DFT results

rearranged amorphous SiO2 with free OH, then modified by adding 2.8 HCl per nm², recoil ejection of HCl from the surface, outward-normal kick to the whole HCl, not covalently bound, Cl 1.35 Å below the topmost atom, 1.45 nm² surface cell at 0 K by HSE06 on r²SCAN geometries (remark: not checked against measurements; a learned potential made the glass) -> unrelaxed removal energy of neutral HCl (all atoms fixed) 0.59 eV
clean amorphous HfO2 surface, recoil ejection of Hf from the surface, momentum imparted along the outward normal to Hf lying 1.85 Å below the uppermost atom and held to the surface by 5 Hf-O bonds, 1.19 nm² surface cell at 0 K by r2SCAN (remark: not checked against measurements; a learned potential made the glass) -> frozen-geometry removal energy E_rem of neutral Hf 23.36 eV
clean Cu(111) surface after addition of 4.6 H/nm², recoil ejection of Cu from the surface, Cu pushed directly away from the surface along its normal, 9 Cu-Cu and 2 Cu-H bonds holding it, 0.91 Å beneath the uppermost atom, 0.66 nm² cell at 0 K by r2SCAN (remark: this method missed its lab check on differences between elements' cohesive energies) -> frozen-geometry removal energy E_rem of neutral Cu 4.97 eV
initially bare TiN(100), then modified (N replaced by 3 Cl: 5.6 per nm²), recoil ejection of TiCl3 from the surface, kick along the outward normal to the group TiCl3 as a whole, which has 2 Ti-Cl bonds to the surface and whose Ti lies 1.39 Å below the highest atom, 0.71 nm² cell at 0 K by RPBE on r²SCAN geometries (remark: not checked against measurements) -> unrelaxed removal energy of neutral TiCl3 (all atoms fixed) 2.15 eV
clean GaAs(110) surface, recoil ejection of Ga from the surface, kick 25° from the outward normal at a random open azimuth to the Ga atom with 3 Ga-As bonds to the surface, 0.66 Å below the highest atom, 1.35 nm² cell at 0 K by HSE06 on r²SCAN geometries (remark: not checked against measurements) -> frozen-geometry removal energy E_rem of neutral Ga 5.75 eV
reconstructed amorphous Al2O3 with OH, recoil ejection of Al(OH) from the surface, Al(OH) launched as a whole along the outward normal, its Al having 3 bonds to surface O and lying 1.63 Å below the outermost atom, 1.11 nm² surface cell, T = 0 K by RPBE on r²SCAN geometries (remark: not checked against measurements; a learned potential made the glass) -> unrelaxed removal energy of neutral Al(OH) (all atoms fixed) 10.05 eV
clean Al(111) surface after addition of 7.3 Cl/nm², recoil ejection of AlCl2 from the surface, AlCl2 launched as a whole along the outward normal, its Al having 2 bonds to surface Cl and lying 2.07 Å below the outermost atom, 0.83 nm² surface cell, T = 0 K by r2SCAN (remark: this method missed its lab check on differences between elements' cohesive energies) -> unrelaxed removal energy of neutral AlCl2 (all atoms fixed) 4.18 eV
initially bare β-Si3N4(10-10), then modified (added HF: 0.8 per nm²), recoil ejection of SiF from the surface, SiF launched as a whole along the outward normal, its Si having 3 bonds to surface N and lying 1.58 Å below the outermost atom, 1.32 nm² surface cell, T = 0 K by HSE06 on r²SCAN geometries (remark: not checked against measurements) -> unrelaxed removal energy of neutral SiF (all atoms fixed) 12.94 eV
fluorinated monoclinic ZrO2(-111), with 18.0 F per nm², recoil ejection of ZrF from the surface, kick along the outward normal to the group ZrF as a whole with ligands that it shared with its neighbours, which has 3 Zr-O, 3 Zr-F and 1 F-Zr bonds to the surface and whose Zr lies 2.30 Å below the highest atom, 1.33 nm² cell at 0 K by PBEsol on r²SCAN geometries (remark: not checked against measurements) -> unrelaxed removal energy of neutral ZrF (all atoms fixed) 18.90 eV
bare RuAl(110), recoil ejection of Ru from the surface, kick along the outward normal to the Ru atom, which has 4 Ru-Ru and 6 Ru-Al bonds to the surface and is outermost, 1.00 nm² cell at 0 K by RPBE on r²SCAN geometries (remark: not checked against measurements) -> frozen-geometry removal energy E_rem of neutral Ru 6.83 eV
H-capped Si(110) (one H per top Si) after extra H uptake of 6.4 per nm², recoil ejection of SiH3 from the surface, T = 0 K, supercell area 1.25 nm², outward normal recoil of the whole SiH3 species, with its Si atom 1.36 Å deeper than the topmost atom and 1 Si–Si bond to the surface by RPBE on r²SCAN geometries (remark: the same calculation in r2SCAN missed its lab check on differences between elements' cohesive energies) -> unrelaxed removal energy of neutral SiH3 (all atoms fixed) 2.86 eV
rearranged form of fluorinated wurtzite ZnO(10-10), with F, recoil ejection of O from the surface, kick along the outward normal to the O atom, which has 3 O-Zn bonds to the surface and lies 1.73 Å below the highest atom, 1.34 nm² cell at 0 K by HSE06 on r²SCAN geometries (remark: not checked against measurements) -> frozen-geometry removal energy E_rem of neutral O 6.41 eV